Simulation summary

[r²SCAN] MgHgTe2 [P-4m2], neutral Li interstitial, 32-atom cell: calculated maximum bandgap in the neighbourhood of the Fermi energy = 1.003 eV, calculated electronic gap between occupied and empty levels = 0.000 eV
[r²SCAN] Mg2Cd3Zn3S8 [Pm]: length of lattice vector a = 6.483 angstrom, unit cell dimension b = 3.973 angstrom, c-axis lattice parameter = 13.93 angstrom
[SevenNet-l3i5 (machine-learned potential)] L21 MnFe₂Ge: mean atomic volume = 11.6 Å³ per atom
[r²SCAN] ordered Sn₀.₅Si₂.₅Ge₂C [P1], neutral carbon vacancy (V_C) (next to 3 Si and 1 Sn), 24 atoms per supercell: mean outward NN displacement Δr around the defect = -0.137 angstrom, maximum change in position of a host atom = 1.263 angstrom
[r²SCAN] TiWSi [Pnma], (001) surface, 8.0 Å film: average nearest-neighbor distance ⟨dNN⟩ = 2.520 angstrom, slab thickness between the outermost nuclei = 6.440 angstrom, minimum nearest-neighbour distance = 2.478 angstrom
[PBEsol] Li₂O [Fm-3m], ruthenium substitutional on lithium (Ru_Li), 1-in-32 replacement (remark: doubtful): calculated maximum bandgap in the neighbourhood of the Fermi energy = 1.833 eV; vs measured: undoped Li2O (Fm-3m): band gap = 8.0 eV (single crystal)
[PET-OMAD-S (machine-learned potential)] HgAl₄Sb₄Te [Cm]: mean atomic volume = 30.1 Å³ per atom
[vdW-DF] RbScO₂ [I-42d], (110) slab, slab thickness = 10.5 Å (remark: doubtful: it includes the strain energy of another functional's geometry): surface energy γ = 1.06 J m-2
[r²SCAN] Y3Ru2In [P4/mmm], (101) surface, 9.8 Å film: density of states N(E) averaged over approximately EF ± 0.2 eV = 0.555 states/eV per atom
[HSE06] LaCu7O12 [Im-3], Cd substituting for Cu (6-fold site), 1 in 14 (remark: doubtful: it includes the strain energy of another functional's geometry): energy of substitution = -1.35 eV
[LDA] Pd6Cu5Ge [Immm], neutral Cu vacancy (next to 8 Pd), 24-atom cell: density of states N(E) averaged over approximately EF ± 0.4 eV = 0.304 states/eV per atom
[HSE06] In4AlAs5 [Cm], neutral Al-on-In antisite (site 1 of 2), 30-atom cell: calculated maximum bandgap in the neighbourhood of the Fermi energy = 0.877 eV, calculated electronic gap between occupied and empty levels = 0.877 eV
[r2SCAN+D3(BJ)] HfNb₂Te₆ [C2/m], atomically thin sheet, 1 layer thick: density of states N(E) averaged over approximately EF ± 0.2 eV = 0.666 states/eV per atom
[PBEsol] ZrRh₂, slab cut parallel to the (100) plane, ≈11 Å thick, Rh → Ru substitution at the outermost Rh sites: workfunction = 4.00 eV
[DD-RSH-CAM] WMoSe3Te [Pmm2], neutral Se interstitial, 24-atom cell (remark: doubtful: the cells may differ in a second way, such as a distortion that only some of them made, so their differences needn't come from the stated change): calculated maximum bandgap in the neighbourhood of the Fermi energy = 0.689 eV, calculated electronic gap between occupied and empty levels = 0.689 eV
[PBEsol] SrWO4 [P2/c]: mean atomic volume = 13.7 Å³ per atom
[HSE06] Bi3AsS3 [P21/m], (010) surface, 4.1 Å film: average nearest-neighbor distance ⟨dNN⟩ = 2.598 angstrom, slab thickness between the outermost nuclei = 2.360 angstrom, minimum nearest-neighbour distance = 2.533 angstrom
[HSE06+D3(BJ)] SnPtS₃Se [Cm], atomically thin sheet, 3 layers thick (remark: doubtful): E_vac − E_CBM = 4.88 eV
[HSE06] Nb4CoIr3Pb4 [P-43m]: θD from elastic constants = 279.0 K
[r²SCAN] Ta5Pd [Cmmm], (100) surface, 4.6 Å film: density of states N(E) averaged over approximately EF ± 0.2 eV = 1.250 states/eV per atom
[r2SCAN+D3(BJ)] Hf3Te2 [I4/mmm], V substituting for Hf (10-fold site), 1 in 15: energy of substitution = 0.82 eV
[PBEsol] Zr₇C₂N₅ [P-1], neutral zirconium vacancy (V_Zr) (next to 3 C and 3 N), 28 atoms per supercell, pure elements as reference: ΔEf = 5.66 eV
[PET-OMat-S (machine-learned potential)] Ti2TaSi6 [C222], (001) surface, 6.5 Å film: surface energy γ = 1.63 J m-2
[r2SCAN+D3(BJ)] Sb₃AsTe₃ [C2/m], neutral antimony vacancy (V_Sb) (site 2 of 3), 42 atoms per supercell: mean outward NN displacement Δr around the defect = -0.070 angstrom, maximum change in position of a host atom = 0.230 angstrom